Relaxed structures from a DFT study of the step O-H* + MoO2Cl2 → O-MoO2Cl* + HCl on hydroxylated monoclinic ZrO2(001), with 7.5 bridging OH per nm²

They can include metastable forms, forms that only their symmetry keeps from distorting, and reference structures, such as a clean host or a free molecule. Many lattices were held, and may come from another functional. Learned potentials proposed many of the starting structures, and made any amorphous part.

A slab (1 Cl, 15 H, 1 Mo, 74 O and 32 Zr atoms), relaxed in r2SCAN+rVV10 with the first 36 atoms held:
123
Lattice="10.2553 0 0 0 10.4642 0 0 0 23" pbc="T T F"
H 3.344 1.965 4.751
H 8.471 1.965 4.751
H 3.344 7.197 4.75
H 8.47 7.197 4.752
O 3.894 1.322 5.206
O 9.021 1.323 5.207
O 3.893 6.554 5.206
O 9.021 6.554 5.207
H 0.603 0.282 5.307
H 5.73 0.278 5.312
H 0.602 5.511 5.311
H 5.73 5.51 5.311
O 4.349 3.903 5.533
O 9.478 3.904 5.533
O 4.349 9.136 5.533
O 9.477 9.136 5.533
O 1.222 0.825 5.826
O 6.349 0.824 5.827
O 1.222 6.057 5.827
O 6.349 6.056 5.827
Zr 3.026 5.014 6.452
Zr 8.153 5.014 6.452
Zr 3.026 10.246 6.452
Zr 8.154 10.246 6.452
Zr 5.121 2.435 6.68
Zr 10.249 2.435 6.68
Zr 5.122 7.667 6.68
Zr 10.249 7.667 6.68
O 1.74 3.493 6.997
O 6.868 3.492 6.996
O 1.74 8.725 6.997
O 6.868 8.724 6.997
O 3.649 1.244 7.786
O 8.777 1.244 7.787
O 3.649 6.476 7.786
O 8.777 6.476 7.787
O 4.07 3.927 8.098
O 9.198 3.928 8.091
O 4.071 9.158 8.084
O 9.197 9.156 8.086
O 0.86 1.647 8.596
O 5.989 1.645 8.594
O 0.858 6.878 8.598
O 5.984 6.875 8.604
Zr 2.496 2.807 8.994
Zr 7.623 2.809 8.994
Zr 2.5 8.033 8.987
Zr 7.625 8.036 8.989
Zr 4.761 0.227 9.42
Zr 9.883 0.225 9.424
Zr 4.763 5.456 9.443
Zr 9.888 5.459 9.427
O 1.327 4.305 9.738
O 1.312 9.514 9.738
O 6.44 9.519 9.741
O 6.444 4.288 9.756
O 3.189 1.34 10.373
O 8.31 1.342 10.384
O 3.183 6.574 10.399
O 8.317 6.573 10.383
O 3.66 3.885 10.699
O 8.796 3.883 10.676
O 3.66 9.113 10.661
O 8.782 9.114 10.667
O 0.395 0.914 11.301
O 5.529 0.926 11.313
O 5.524 6.15 11.342
O 0.402 6.152 11.329
Zr 2.08 4.981 11.643
Zr 2.102 10.246 11.608
Zr 7.214 10.22 11.631
Zr 7.241 4.996 11.656
Zr 4.369 2.422 12.073
Zr 9.463 2.412 12.057
Zr 9.452 7.648 12.059
Zr 4.331 7.655 12.059
O 0.938 3.465 12.372
O 6.03 3.553 12.446
O 0.869 8.808 12.449
O 5.987 8.773 12.429
O 2.792 1.288 12.965
O 7.89 1.293 12.98
O 2.739 6.523 13.025
O 7.906 6.533 12.984
O 3.203 9.219 13.232
O 8.322 9.213 13.243
O 3.245 3.972 13.317
O 8.376 3.987 13.275
O 10.221 1.684 14.031
O 10.187 7.048 14.046
O 5.102 1.766 14.065
O 5.013 6.996 14.082
Zr 1.67 8.057 14.296
Zr 1.658 2.756 14.355
Zr 6.889 2.778 14.373
Zr 6.829 7.995 14.371
Zr 3.841 0.227 14.589
Zr 8.922 0.183 14.623
Zr 3.839 5.431 14.594
Zr 8.973 5.469 14.71
O 0.581 4.4 14.936
O 5.616 4.438 15.146
O 0.523 9.671 15.2
O 5.673 9.693 15.156
O 2.545 1.34 15.548
O 7.576 1.27 15.541
H 6.258 5.098 15.519
O 7.408 6.469 15.491
O 2.309 6.422 15.623
H 1.155 10.295 15.607
H 6.3 10.304 15.597
O 3.016 9.001 15.699
O 8.095 3.856 15.823
O 8.13 9.035 15.802
O 2.899 3.993 15.986
H 8.617 8.417 16.356
H 3.318 3.328 16.546
H 8.59 3.323 16.458
H 3.031 8.801 16.638
O 9.974 6.106 16.701
Mo 1.231 5.235 16.777
Cl 0.486 3.113 17.592
O 1.983 5.623 18.239

A slab (1 Cl, 15 H, 1 Mo, 74 O and 32 Zr atoms), relaxed in rev-vdW-DF2 with the first 36 atoms held:
123
Lattice="10.2553 0 0 0 10.4642 0 0 0 23" pbc="T T F"
H 3.344 1.965 4.751
H 8.471 1.965 4.751
H 3.344 7.197 4.75
H 8.47 7.197 4.752
O 3.894 1.322 5.206
O 9.021 1.323 5.207
O 3.893 6.554 5.206
O 9.021 6.554 5.207
H 0.603 0.282 5.307
H 5.73 0.278 5.312
H 0.602 5.511 5.311
H 5.73 5.51 5.311
O 4.349 3.903 5.533
O 9.478 3.904 5.533
O 4.349 9.136 5.533
O 9.477 9.136 5.533
O 1.222 0.825 5.826
O 6.349 0.824 5.827
O 1.222 6.057 5.827
O 6.349 6.056 5.827
Zr 3.026 5.014 6.452
Zr 8.153 5.014 6.452
Zr 3.026 10.246 6.452
Zr 8.154 10.246 6.452
Zr 5.121 2.435 6.68
Zr 10.249 2.435 6.68
Zr 5.122 7.667 6.68
Zr 10.249 7.667 6.68
O 1.74 3.493 6.997
O 6.868 3.492 6.996
O 1.74 8.725 6.997
O 6.868 8.724 6.997
O 3.649 1.244 7.786
O 8.777 1.244 7.787
O 3.649 6.476 7.786
O 8.777 6.476 7.787
O 4.076 3.926 8.104
O 9.203 3.926 8.098
O 4.076 9.157 8.091
O 9.202 9.155 8.093
O 0.863 1.64 8.601
O 5.992 1.638 8.599
O 0.861 6.872 8.603
O 5.989 6.868 8.609
Zr 2.498 2.806 9.003
Zr 7.625 2.808 9.004
Zr 2.502 8.033 8.997
Zr 7.627 8.035 8.999
Zr 4.759 0.227 9.431
Zr 9.883 0.226 9.435
Zr 9.887 5.459 9.438
Zr 4.763 5.456 9.454
O 1.325 4.298 9.754
O 6.442 4.28 9.774
O 1.31 9.508 9.755
O 6.438 9.511 9.758
O 3.185 1.338 10.388
O 8.305 1.34 10.399
O 3.18 6.571 10.412
O 8.312 6.57 10.399
O 3.666 3.882 10.716
O 8.8 3.881 10.696
O 3.664 9.111 10.679
O 8.787 9.111 10.686
O 0.397 0.918 11.319
O 5.532 0.93 11.329
O 0.406 6.156 11.343
O 5.528 6.154 11.358
Zr 2.102 10.243 11.631
Zr 2.084 4.979 11.662
Zr 7.243 4.993 11.68
Zr 7.216 10.217 11.653
Zr 4.368 2.418 12.098
Zr 9.459 2.409 12.083
Zr 9.451 7.643 12.085
Zr 4.329 7.652 12.082
O 0.932 3.476 12.406
O 6.026 3.559 12.48
O 0.865 8.812 12.481
O 5.984 8.781 12.463
O 2.787 1.287 12.992
O 7.884 1.293 13.009
O 2.735 6.522 13.048
O 7.901 6.532 13.016
O 3.247 3.97 13.346
O 8.38 3.987 13.309
O 3.206 9.218 13.261
O 8.326 9.212 13.272
O 10.221 1.682 14.062
O 5.101 1.764 14.098
O 5.012 6.997 14.112
O 10.19 7.038 14.078
Zr 1.671 8.057 14.334
Zr 1.662 2.761 14.386
Zr 6.887 2.783 14.412
Zr 6.827 7.999 14.408
Zr 3.843 0.221 14.625
Zr 3.839 5.431 14.631
Zr 8.925 0.18 14.658
Zr 8.973 5.467 14.753
O 0.573 4.387 14.999
O 5.616 4.44 15.197
O 0.533 9.677 15.243
O 5.678 9.697 15.208
O 7.391 6.459 15.534
O 2.536 1.334 15.589
O 7.567 1.261 15.583
H 6.267 5.12 15.56
H 1.174 10.316 15.646
H 6.316 10.33 15.632
O 2.309 6.421 15.657
O 3.03 8.991 15.74
O 8.148 9.021 15.838
O 8.104 3.846 15.869
O 2.896 3.988 16.033
H 8.627 8.407 16.421
H 8.6 3.314 16.521
H 3.331 3.32 16.597
O 9.972 6.128 16.748
H 3.069 8.77 16.684
Mo 1.231 5.237 16.841
Cl 0.478 3.142 17.703
O 2.007 5.664 18.295

A slab (1 Cl, 15 H, 1 Mo, 74 O and 32 Zr atoms), relaxed in PBEsol with the first 36 atoms held:
123
Lattice="10.2553 0 0 0 10.4642 0 0 0 23" pbc="T T F"
H 3.344 1.965 4.751
H 8.471 1.965 4.751
H 3.344 7.197 4.75
H 8.47 7.197 4.752
O 3.894 1.322 5.206
O 9.021 1.323 5.207
O 3.893 6.554 5.206
O 9.021 6.554 5.207
H 0.603 0.282 5.307
H 5.73 0.278 5.312
H 0.602 5.511 5.311
H 5.73 5.51 5.311
O 4.349 3.903 5.533
O 9.478 3.904 5.533
O 4.349 9.136 5.533
O 9.477 9.136 5.533
O 1.222 0.825 5.826
O 6.349 0.824 5.827
O 1.222 6.057 5.827
O 6.349 6.056 5.827
Zr 3.026 5.014 6.452
Zr 8.153 5.014 6.452
Zr 3.026 10.246 6.452
Zr 8.154 10.246 6.452
Zr 5.121 2.435 6.68
Zr 10.249 2.435 6.68
Zr 5.122 7.667 6.68
Zr 10.249 7.667 6.68
O 1.74 3.493 6.997
O 6.868 3.492 6.996
O 1.74 8.725 6.997
O 6.868 8.724 6.997
O 3.649 1.244 7.786
O 8.777 1.244 7.787
O 3.649 6.476 7.786
O 8.777 6.476 7.787
O 4.064 3.932 8.085
O 9.192 3.933 8.078
O 4.065 9.163 8.072
O 9.191 9.161 8.073
O 0.849 1.661 8.591
O 5.977 1.661 8.591
O 0.847 6.892 8.593
O 5.973 6.89 8.6
Zr 2.489 2.82 8.979
Zr 7.615 2.823 8.978
Zr 2.492 8.047 8.972
Zr 7.618 8.05 8.974
Zr 4.744 0.238 9.406
Zr 9.868 0.237 9.411
Zr 4.748 5.467 9.429
Zr 9.872 5.47 9.414
O 1.31 4.315 9.714
O 6.431 4.302 9.729
O 1.298 9.528 9.71
O 6.426 9.534 9.711
O 3.172 1.346 10.358
O 8.293 1.348 10.366
O 3.166 6.578 10.381
O 8.3 6.578 10.367
O 8.772 3.884 10.647
O 3.636 9.113 10.632
O 8.759 9.115 10.636
O 3.635 3.885 10.669
O 0.369 0.91 11.284
O 5.498 0.917 11.298
O 0.377 6.148 11.307
O 5.497 6.141 11.325
Zr 2.055 4.977 11.611
Zr 7.217 4.992 11.625
Zr 2.078 10.242 11.576
Zr 7.188 10.217 11.595
Zr 4.334 2.418 12.045
Zr 9.428 2.407 12.027
Zr 4.297 7.648 12.027
Zr 9.421 7.643 12.027
O 0.905 3.464 12.334
O 6.002 3.541 12.399
O 0.844 8.798 12.401
O 5.964 8.758 12.379
O 2.753 1.292 12.931
O 7.853 1.297 12.943
O 2.703 6.526 12.989
O 7.876 6.536 12.953
O 8.336 3.994 13.231
O 3.17 9.225 13.191
O 8.286 9.221 13.195
O 3.205 3.98 13.273
O 10.172 1.7 13.996
O 5.049 1.793 14.035
O 4.963 7.019 14.045
O 10.147 7.061 14.009
Zr 1.614 2.773 14.304
Zr 6.842 2.801 14.326
Zr 6.779 8.018 14.318
Zr 1.629 8.072 14.251
Zr 3.794 0.24 14.541
Zr 3.794 5.445 14.549
Zr 8.87 0.196 14.571
Zr 8.919 5.485 14.662
O 0.521 4.405 14.884
O 5.583 4.482 15.073
O 0.484 9.697 15.13
O 5.637 9.728 15.081
H 6.245 5.186 15.403
O 7.332 6.468 15.437
O 2.482 1.344 15.5
O 7.501 1.265 15.485
H 1.133 10.356 15.494
H 6.285 10.387 15.468
O 2.261 6.434 15.576
O 2.972 9.02 15.645
O 8.086 9.039 15.735
O 8.053 3.862 15.763
O 2.836 4.001 15.926
H 8.565 8.411 16.305
H 8.588 3.346 16.403
H 3.238 3.313 16.49
O 9.909 6.123 16.632
H 2.933 8.869 16.603
Mo 1.17 5.246 16.708
Cl 0.404 3.145 17.533
O 1.908 5.612 18.189
